Computed values

crystal & symmetry & system & functional & remark & result \\
\hline
pristine W(110) & - & surface W atom (bonded to H and 10 W, and to C of the adsorbate; level with the adsorbate-free surface's top heavy atom) beside intact adsorbed pyridine, at a coverage of 0.88/nm² & PBEsol ΔSCF on r2SCAN+rVV10 geometries & its lab check passed, but had no case like this & W 4f7/2 XPS peak position on a Fermi-referenced binding-energy scale calibrated with one measured line 31.17 eV; binding energy offset of the tungsten 4f7/2 photoemission peak from the substrate's own peak -0.22 eV \\
substitutional Ni at the Al site 2.2 Å below the Al/Ir-terminated IrAl(110) surface & - & - & BEEF-vdW on rescaled rev-vdW-DF2 geometries & the same calculation in rev-vdW-DF2 missed its lab check on pure metals & substitutional defect formation energy E_f (μ_Ni from ferromagnetic bulk Ni, μ_Al from bulk Al) 2.24 eV; solute segregation energy (zero at the corresponding site 4.4 Å deep, negative where this site is more stable) -0.02 eV \\
RhI(CO)2···AlClI2 product complex formed by gas-phase ligand exchange between RhCl(CO)2 and AlI3 & - & spin multiplicity 1 & r2SCAN-D4//ωB97X-D3(BJ) & not checked against measurements & H − H(separated reactants) at 298 K -206.2 kJ/mol \\
hydroxylated monoclinic HfO2(-111) with 2.3 terminal and 2.3 bridging OH/nm² & - & reaction O-H* + ZnEt2 → O-ZnEt* + C2H6 (first ligand exchange), 1.31 nm² surface cell & r2SCAN+rVV10 & - & d_Zn-O (new bond, final state) 1.88 Å \\
monoclinic zirconium(IV) oxide & - & interstitial hydrogen atom paired with an interstitial hydrogen atom, charge -1, spin 1/2, about C1 symmetry, nucleus: Zr with 7 O at 2.06 to 2.28 Å, 3.32 Å from the atom with the most spin & DFT-HSE06 & hardly checked against measurements for such a metal; this charge is never the stable one; much of the isotropic part may be the PAW potential's error; the isotropic part is numerically unsure by about 3 MHz; the orbital term is left out, and may be large; the isotropic part lacks core polarization & A(⁹¹Zr) principal value (smallest in magnitude) 4.66 MHz; intermediate-magnitude principal value of the ⁹¹Zr hyperfine tensor 7.76 MHz; ⁹¹Zr hyperfine interaction tensor eigenvalue of greatest magnitude 8.84 MHz \\
gas-phase reaction SiH3(OiPr) → SiH2 + iPrOH & - & - & r2SCAN-D4//PBE0-D3(BJ) & not checked against measurements & reaction enthalpy at 298 K 330.8 kJ/mol \\
reaction Mo((CH3)3CN)2Cl2* + Si* → Mo((CH3)3CN)2Cl* + SiCl* on Mo(110) & - & - & RPBE//rev-vdW-DF2 & - & activation barrier with respect to the separately adsorbed reactants 1.42 eV \\
OSG network (SiCOH) of composition Si30C10O55H30 with a third as many CH3 groups as silicon atoms & - & one NO molecule & PBE0-D3(BJ) on r2SCAN+rVV10 geometries & not checked against measurements; the glass is a bond-switching model; the search can miss sites where the gas takes an electron or reacts; in some cells a lower site may be missing & solution energy at the most stable site (relative to the free gas, negative if bound, median of 5 cells) -0.24 eV \\
amorphous In-Ga-Zn oxide (In:Ga:Zn = 3:1:2) & - & Ga atom (bonded to 4 O at 1.84 to 1.91 Å), defect-free, quenched sample 3 & r2SCAN with semicore states & such values missed their lab check; a learned potential made the glass; the sign means little, as η is near 1 & ⁷¹Ga quadrupole coupling constant (C_Q) -16.0 MHz \\
Kr + Ir system (two neutral atoms in free space) & - & pair energy minus the sum of the isolated-atom energies, lowest state found & scalar-relativistic CCSD(T) & not checked against measurements; lacks spin-orbit coupling, which matters here; less sure, as one determinant describes the pair poorly & E_int at R = 2.8 Å 0.216 eV \\
P21/c-phase Hf0.5Zr0.5O2 with 3.12% of cation sites Al, 3.12% of cation sites Ga and 1.56% of O sites vacant to compensate charge & - & relaxed lattice parameters and positions (zero stress), one Hf15Zr15AlGaO63 SQS, no configurational averaging & DFT-r2SCAN & - & mean static k value at fixed strain 18.5; ε_min^S (static, smallest principal value) 15.6; middle eigenvalue of the static dielectric tensor at fixed strain 19.1; maximum principal static dielectric constant, strain-clamped 20.9 \\
gaseous Cu(NH2) & - & - & PBE0-D3(BJ) & - & dipole moment 2.77 D; orbital energy of the HOMO -6.17 eV; calculated HOMO/LUMO gap, ΔEH-L 3.97 eV; zero-point correction 63.6 kJ/mol; absolute entropy at 298 K (standard state) 250 J/(mol K); harmonic IR peak position of the most intense band 666 cm⁻¹ \\
In-Ga-Zn oxide (amorphous, 3:1:1 metal atomic ratio) & - & O atom (neighbours Ga at 1.87 Å (which has 4 O), In at 2.20 Å (5 O), In at 2.26 Å (3 O), In at 2.43 Å (6 O); 3.08 Å from the defect) at an O vacancy (charge 0; the missing O was bonded to 2 In and 1 Zn; nearest metals In at 1.3 Å, In at 2.2 Å, Zn at 2.8 Å, Ga at 3.2 Å and In at 3.5 Å) & LAK on r2SCAN geometries & such values missed their lab check; a learned potential made the glass; includes a lasting rearrangement of the glass & NQCC C_Q for ¹⁷O -2.16 MHz; η (EFG) 0.77 \\
the reaction Si(CH3)(OC(CH3)(CHC(CH3)(O)))* → SiOC(CH3)(CHC(CH3)(O))* + CH3* on Ni(111) & - & - & rev-vdW-DF2 & this method missed its lab check & reaction barrier measured from the adsorbed reactant 1.47 eV \\
I + Pt system (two neutral atoms in free space) & - & for the lowest state found, signed by the polarity of the platinum end & scalar-relativistic r2SCAN & - & dipole moment at R = 0.4 Å -1.28 D; dipole moment at R = 0.45 Å -1.80 D; dipole moment at R = 0.5 Å -2.01 D; dipole moment at R = 0.6 Å -1.76 D; dipole moment at R = 0.7 Å -2.95 D; dipole moment at R = 0.8 Å -2.40 D \\
bare Cu(111) surface & - & reaction [CH3S]* + Ru(EtCp)2 → EtCp* + [CH3S]Ru(EtCp)* (Ru(EtCp)2 = bis(ethylcyclopentadienyl)ruthenium) at a full inhibitor layer of methanethiol (bound by MeSH → CH3S* + ½ H2; 6.1 per nm²), 1.48 nm² supercell & optB88-vdW//r2SCAN+rVV10 & not checked against measurements; a product has no bond to the surface, and might desorb; the separated products may be too high & energy of the separated products relative to the separated reactants 3.16 eV \\
wurtzite AlN with Dy on 16.7% of the cation sites & - & stress-free, one quasi-random Al40Dy8N48 cell, single domain & DFT (LDA) & not checked against measurements & e33 1.88 C m⁻²; e31 -0.77 C m⁻²; e15 -0.41 C m⁻²; substrate-clamped piezoelectric coefficient (e31,f) -1.59 C m⁻² \\
SiH2CH3* → CH3* + SiH2* on Ir(111) & - & - & harmonic transition-state theory on optB88-vdW//rev-vdW-DF2 & the same calculation in rev-vdW-DF2 missed its lab check on barriers; only an estimate, as no saddle converged; a reactant or product has no intact minimum & lg(k_rev/s⁻¹) at 300 °C, site-normalised, unit coverages 6.5 \\
hafnium zirconate (HfZrO4) & No. 2 & lanthanum-for-zirconium substitution, ordered phase of the alloy & DFT-HSE06 & - & shortest La–O bond length, q = +1 2.23 Å; La displacement from the ideal lattice site, charge state +1 0.22 Å; shortest La–O bond length, q = -1 2.24 Å; La displacement from the ideal lattice site, charge state -1 0.10 Å \\
amorphous In-Ga oxide (In:Ga = 1:2) & - & O atom (bonded to 1 In and 3 Ga; to 1 In and 2 Ga without the defect; 3.09 Å from the defect) at an O vacancy (charge 0; the missing O was bonded to 2 In and 2 Ga; nearest metals Ga at 1.8 Å, In at 1.8 Å, Ga at 2.2 Å, In at 2.8 Å and Ga at 3.5 Å) & DFT-r2SCAN & not checked against measurements; a learned potential made the glass; includes a lasting rearrangement of the glass; with the core hole its sign may differ & initial-state O 1s binding energy relative to the average for oxygen in the defect-free film -0.23 eV; O 1s BE shift (initial state only, same atom, defective minus pristine) -0.20 eV \\
RhCl(CO)2 + (CH3)3CNH2 → Rh((CH3)3CNH)(CO)2 + HCl (protonolysis, gas phase) & - & - & PW6B95-D3(BJ)//ωB97X-D3(BJ) & the same calculation in ωB97M-V missed its lab check on transition metals' reaction enthalpies & enthalpy of reaction at 298 K 69.9 kJ/mol \\
one C atom on free-standing monolayer h-BN with a divacancy & - & permeation TS & r2SCAN+rVV10 & the top is a crossing of two spin states, not a saddle & total spin magnetic moment 2 μB \\
gas-phase ion-pair formation e⁻ + AlBr3(py) → AlBr2(py)⁺ + Br⁻ + e⁻ & - & py: pyridine & ωB97M-V//ωB97X-D3(BJ) & not checked against measurements & thermochemical onset at 0 K 6.73 eV \\
(In, H) co-doped anatase TiO2 (2 In_Ti + 2 H_i in 8 f.u.) & - & lowest-energy configuration in the search, zero-stress geometry, symmetry P1, a ≤ b along the parent anatase axes, single-domain crystal at constant strain, 0 K & DFT-PBEsol & the same calculation in r2SCAN+rVV10 missed its lab check & lowest principal static k-value 21.5; intermediate principal static relative permittivity 32.3; largest principal zero-frequency dielectric constant 70.8 \\